Relaxed structures from a DFT study of these cases:
- a parallel bilayer of WSi2N4 in AbBcBbA BcCaCcB stacking; under a vertical pressure of 1 GPa, sites lettered from the bottom, anions in capitals
- a parallel bilayer of WSi2N4 midway between AbBcBbA BcCaCcB and AbBcBbA CaAbAaC stacking; under a vertical pressure of 1 GPa, sites lettered from the bottom, anions in capitals
- a parallel bilayer of WSi2N4 in AbBcBbA AbBcBbA stacking; under a vertical pressure of 1 GPa, sites lettered from the bottom, anions in capitals
- a parallel bilayer of WSi2N4 sliding from AbBcBbA BcCaCcB to AbBcBbA CaAbAaC stacking; under a vertical pressure of 1 GPa, sites lettered from the bottom, anions in capitals
- a parallel bilayer of WSi2N4 with its upper layer shifted 1/6 of the cell's long diagonal from AbBcBbA AbBcBbA stacking; under a vertical pressure of 1 GPa, sites lettered from the bottom, anions in capitals
- a parallel bilayer of WSi2N4 with its upper layer shifted 5/12 of the cell's long diagonal from AbBcBbA AbBcBbA stacking; under a vertical pressure of 1 GPa, sites lettered from the bottom, anions in capitals

They can include metastable forms, forms that only their symmetry keeps from distorting, and reference structures, such as a clean host or a free molecule. Many lattices were held, and may come from another functional.

A free-standing sheet (8 N, 4 Si and 2 W atoms), relaxed in r2SCAN+rVV10 under a vertical pressure of 1 GPa:
14
Lattice="2.5073 -1.4476 0 2.5073 1.4476 0 0 0 32" pbc="T T F"
N 0 0 7.368
Si 1.672 0 7.857
N 1.672 0 9.59
W 3.343 0 10.844
N 1.672 0 12.098
Si 1.672 0 13.83
N 0 0 14.319
N 0 0 17.681
Si 1.672 0 18.17
N 1.672 0 19.902
W 3.343 0 21.156
N 1.672 0 22.41
Si 1.672 0 24.143
N 0 0 24.632

A free-standing sheet (8 N, 4 Si and 2 W atoms), relaxed in r2SCAN+rVV10 with the layers' lateral shift held under a vertical pressure of 1 GPa:
14
Lattice="2.5073 -1.4476 0 2.5073 1.4476 0 0 0 32" pbc="T T F"
N 0.012 0 7.474
Si 1.683 0 7.964
N 1.677 0 9.696
W 3.346 0 10.95
N 1.672 0 12.205
Si 1.656 0 13.937
N 4.998 0 14.425
N 0.852 0 17.575
Si 2.521 0 18.063
N 2.507 0 19.796
W 4.176 0 21.05
N 2.502 0 22.304
Si 2.496 0 24.036
N 0.824 0 24.526

A free-standing sheet (8 N, 4 Si and 2 W atoms), relaxed in r2SCAN+rVV10 under a vertical pressure of 1 GPa:
14
Lattice="2.5073 -1.4476 0 2.5073 1.4476 0 0 0 32" pbc="T T F"
N 0 0 7.596
Si 1.672 0 8.085
N 1.672 0 9.818
W 3.343 0 11.072
N 1.672 0 12.326
Si 1.672 0 14.058
N 0 0 14.545
N 1.672 0 17.454
Si 3.343 0 17.942
N 3.343 0 19.674
W 0 0 20.928
N 3.343 0 22.182
Si 3.343 0 23.915
N 1.672 0 24.404

A free-standing sheet (8 N, 4 Si and 2 W atoms), relaxed in r2SCAN+rVV10 with the layers' lateral shift held under a vertical pressure of 1 GPa:
14
Lattice="2.5073 -1.4476 0 2.5073 1.4476 0 0 0 32" pbc="T T F"
N 5.01 0 7.575
Si 1.667 0 8.064
N 1.669 0 9.797
W 3.342 0 11.051
N 1.671 0 12.305
Si 1.678 0 14.037
N 0.006 0 14.525
N 2.084 0 17.475
Si 3.756 0 17.963
N 3.761 0 19.695
W 0.419 0 20.949
N 3.762 0 22.203
Si 3.765 0 23.936
N 2.093 0 24.425

A free-standing sheet (8 N, 4 Si and 2 W atoms), relaxed in r2SCAN+rVV10 with the layers' lateral shift held under a vertical pressure of 1 GPa:
14
Lattice="2.5073 -1.4476 0 2.5073 1.4476 0 0 0 32" pbc="T T F"
N 0 0 7.557
Si 1.671 0 8.046
N 1.671 0 9.779
W 3.343 0 11.033
N 1.671 0 12.287
Si 1.673 0 14.019
N 0.001 0 14.507
N 2.508 0 17.493
Si 4.18 0 17.981
N 4.178 0 19.713
W 0.835 0 20.967
N 4.178 0 22.221
Si 4.178 0 23.954
N 2.507 0 24.443

A free-standing sheet (8 N, 4 Si and 2 W atoms), relaxed in rev-vdW-DF2 under a vertical pressure of 1 GPa:
14
Lattice="2.5192 -1.4544 0 2.5192 1.4544 0 0 0 32" pbc="T T F"
N 0 0 7.336
Si 1.679 0 7.831
N 1.679 0 9.575
W 3.359 0 10.829
N 1.679 0 12.083
Si 1.679 0 13.826
N 0 0 14.323
N 0 0 17.677
Si 1.679 0 18.174
N 1.679 0 19.917
W 3.359 0 21.171
N 1.679 0 22.425
Si 1.679 0 24.169
N 0 0 24.664

A free-standing sheet (8 N, 4 Si and 2 W atoms), relaxed in rev-vdW-DF2 with the layers' lateral shift held under a vertical pressure of 1 GPa:
14
Lattice="2.5192 -1.4544 0 2.5192 1.4544 0 0 0 32" pbc="T T F"
N 0.012 0 7.443
Si 1.691 0 7.938
N 1.685 0 9.681
W 3.362 0 10.935
N 1.68 0 12.19
Si 1.664 0 13.932
N 5.022 0 14.428
N 0.856 0 17.572
Si 2.533 0 18.068
N 2.519 0 19.81
W 4.196 0 21.065
N 2.514 0 22.319
Si 2.508 0 24.062
N 0.828 0 24.557

A free-standing sheet (8 N, 4 Si and 2 W atoms), relaxed in rev-vdW-DF2 under a vertical pressure of 1 GPa:
14
Lattice="2.5192 -1.4544 0 2.5192 1.4544 0 0 0 32" pbc="T T F"
N 0 0 7.563
Si 1.679 0 8.058
N 1.679 0 9.801
W 3.359 0 11.056
N 1.679 0 12.31
Si 1.679 0 14.053
N 0 0 14.547
N 1.679 0 17.452
Si 3.359 0 17.947
N 3.359 0 19.69
W 0 0 20.944
N 3.359 0 22.199
Si 3.359 0 23.942
N 1.679 0 24.437

A free-standing sheet (8 N, 4 Si and 2 W atoms), relaxed in rev-vdW-DF2 with the layers' lateral shift held under a vertical pressure of 1 GPa:
14
Lattice="2.5192 -1.4544 0 2.5192 1.4544 0 0 0 32" pbc="T T F"
N 5.034 0 7.544
Si 1.675 0 8.039
N 1.677 0 9.782
W 3.358 0 11.036
N 1.679 0 12.291
Si 1.686 0 14.034
N 0.007 0 14.528
N 2.094 0 17.471
Si 3.774 0 17.967
N 3.779 0 19.709
W 0.421 0 20.964
N 3.78 0 22.218
Si 3.783 0 23.961
N 2.103 0 24.456

A free-standing sheet (8 N, 4 Si and 2 W atoms), relaxed in rev-vdW-DF2 with the layers' lateral shift held under a vertical pressure of 1 GPa:
14
Lattice="2.5192 -1.4544 0 2.5192 1.4544 0 0 0 32" pbc="T T F"
N 0 0 7.524
Si 1.679 0 8.019
N 1.679 0 9.762
W 3.359 0 11.016
N 1.679 0 12.271
Si 1.681 0 14.014
N 0.001 0 14.509
N 2.52 0 17.491
Si 4.2 0 17.986
N 4.198 0 19.729
W 0.839 0 20.984
N 4.198 0 22.238
Si 4.198 0 23.981
N 2.519 0 24.476

A free-standing sheet (8 N, 4 Si and 2 W atoms), relaxed in optB86b-vdW under a vertical pressure of 1 GPa:
14
Lattice="2.5187 -1.4542 0 2.5187 1.4542 0 0 0 32" pbc="T T F"
N 0 0 7.335
Si 1.679 0 7.832
N 1.679 0 9.576
W 3.358 0 10.831
N 1.679 0 12.085
Si 1.679 0 13.829
N 0 0 14.328
N 0 0 17.672
Si 1.679 0 18.171
N 1.679 0 19.915
W 3.358 0 21.169
N 1.679 0 22.424
Si 1.679 0 24.168
N 0 0 24.665

A free-standing sheet (8 N, 4 Si and 2 W atoms), relaxed in optB86b-vdW with the layers' lateral shift held under a vertical pressure of 1 GPa:
14
Lattice="2.5187 -1.4542 0 2.5187 1.4542 0 0 0 32" pbc="T T F"
N 0.012 0 7.439
Si 1.691 0 7.937
N 1.684 0 9.681
W 3.362 0 10.935
N 1.68 0 12.19
Si 1.664 0 13.933
N 5.021 0 14.432
N 0.856 0 17.568
Si 2.533 0 18.067
N 2.519 0 19.81
W 4.195 0 21.065
N 2.514 0 22.319
Si 2.507 0 24.063
N 0.828 0 24.561

A free-standing sheet (8 N, 4 Si and 2 W atoms), relaxed in optB86b-vdW under a vertical pressure of 1 GPa:
14
Lattice="2.5187 -1.4542 0 2.5187 1.4542 0 0 0 32" pbc="T T F"
N 0 0 7.56
Si 1.679 0 8.058
N 1.679 0 9.801
W 3.358 0 11.056
N 1.679 0 12.31
Si 1.679 0 14.054
N 0 0 14.551
N 1.679 0 17.448
Si 3.358 0 17.947
N 3.358 0 19.69
W 0 0 20.944
N 3.358 0 22.199
Si 3.358 0 23.943
N 1.679 0 24.44

A free-standing sheet (8 N, 4 Si and 2 W atoms), relaxed in optB86b-vdW with the layers' lateral shift held under a vertical pressure of 1 GPa:
14
Lattice="2.5187 -1.4542 0 2.5187 1.4542 0 0 0 32" pbc="T T F"
N 5.033 0 7.54
Si 1.675 0 8.038
N 1.677 0 9.781
W 3.357 0 11.036
N 1.679 0 12.291
Si 1.686 0 14.034
N 0.007 0 14.531
N 2.093 0 17.468
Si 3.773 0 17.966
N 3.778 0 19.71
W 0.421 0 20.964
N 3.78 0 22.219
Si 3.782 0 23.962
N 2.103 0 24.46

A free-standing sheet (8 N, 4 Si and 2 W atoms), relaxed in optB86b-vdW with the layers' lateral shift held under a vertical pressure of 1 GPa:
14
Lattice="2.5187 -1.4542 0 2.5187 1.4542 0 0 0 32" pbc="T T F"
N 0 0 7.521
Si 1.679 0 8.018
N 1.679 0 9.762
W 3.358 0 11.017
N 1.679 0 12.271
Si 1.68 0 14.015
N 0.001 0 14.513
N 2.519 0 17.487
Si 4.199 0 17.985
N 4.197 0 19.729
W 0.839 0 20.983
N 4.198 0 22.238
Si 4.198 0 23.982
N 2.518 0 24.479

A free-standing sheet (8 N, 4 Si and 2 W atoms), relaxed in LDA under a vertical pressure of 1 GPa:
14
Lattice="2.4984 -1.4425 0 2.4984 1.4425 0 0 0 32" pbc="T T F"
N 0 0 7.379
Si 1.666 0 7.868
N 1.666 0 9.598
W 3.331 0 10.839
N 1.666 0 12.079
Si 1.666 0 13.81
N 0 0 14.299
N 0 0 17.701
Si 1.666 0 18.19
N 1.666 0 19.921
W 3.331 0 21.161
N 1.666 0 22.402
Si 1.666 0 24.132
N 0 0 24.621

A free-standing sheet (8 N, 4 Si and 2 W atoms), relaxed in LDA with the layers' lateral shift held under a vertical pressure of 1 GPa:
14
Lattice="2.4984 -1.4425 0 2.4984 1.4425 0 0 0 32" pbc="T T F"
N 0.01 0 7.498
Si 1.675 0 7.986
N 1.67 0 9.717
W 3.334 0 10.957
N 1.666 0 12.198
Si 1.653 0 13.928
N 4.983 0 14.417
N 0.846 0 17.583
Si 2.51 0 18.072
N 2.498 0 19.802
W 4.162 0 21.043
N 2.495 0 22.283
Si 2.489 0 24.014
N 0.824 0 24.502

A free-standing sheet (8 N, 4 Si and 2 W atoms), relaxed in LDA under a vertical pressure of 1 GPa:
14
Lattice="2.4984 -1.4425 0 2.4984 1.4425 0 0 0 32" pbc="T T F"
N 0 0 7.641
Si 1.666 0 8.13
N 1.666 0 9.86
W 3.331 0 11.101
N 1.666 0 12.341
Si 1.666 0 14.072
N 0 0 14.559
N 1.666 0 17.44
Si 3.331 0 17.928
N 3.331 0 19.659
W 0 0 20.899
N 3.331 0 22.14
Si 3.331 0 23.871
N 1.666 0 24.359

A free-standing sheet (8 N, 4 Si and 2 W atoms), relaxed in LDA with the layers' lateral shift held under a vertical pressure of 1 GPa:
14
Lattice="2.4984 -1.4425 0 2.4984 1.4425 0 0 0 32" pbc="T T F"
N 4.993 0 7.615
Si 1.661 0 8.103
N 1.664 0 9.834
W 3.33 0 11.074
N 1.665 0 12.315
Si 1.672 0 14.046
N 0.006 0 14.533
N 2.077 0 17.466
Si 3.743 0 17.955
N 3.747 0 19.685
W 0.417 0 20.926
N 3.749 0 22.166
Si 3.751 0 23.897
N 2.086 0 24.385

A free-standing sheet (8 N, 4 Si and 2 W atoms), relaxed in LDA with the layers' lateral shift held under a vertical pressure of 1 GPa:
14
Lattice="2.4984 -1.4425 0 2.4984 1.4425 0 0 0 32" pbc="T T F"
N 0 0 7.595
Si 1.665 0 8.083
N 1.665 0 9.814
W 3.331 0 11.055
N 1.665 0 12.295
Si 1.667 0 14.026
N 0.001 0 14.514
N 2.499 0 17.486
Si 4.165 0 17.974
N 4.164 0 19.705
W 0.832 0 20.945
N 4.164 0 22.186
Si 4.164 0 23.917
N 2.498 0 24.405

A free-standing sheet (8 N, 4 Si and 2 W atoms), relaxed in r2SCAN+rVV10 with the layers' lateral shift held under a vertical pressure of 1 GPa:
14
Lattice="2.5073 -1.4476 0 2.5073 1.4476 0 0 0 32" pbc="T T F"
N 2.507 1.437 7.529
Si 1.671 -0.011 8.018
N 1.671 -0.005 9.75
W 3.343 -0.003 11.004
N 1.671 0 12.258
Si 1.673 0.014 13.99
N 2.508 -1.432 14.479
N 2.508 0.346 17.521
Si 4.18 0.348 18.01
N 4.178 0.362 19.742
W 0.835 0.365 20.996
N 4.178 0.367 22.25
Si 4.179 0.373 23.982
N 2.507 0.373 24.471
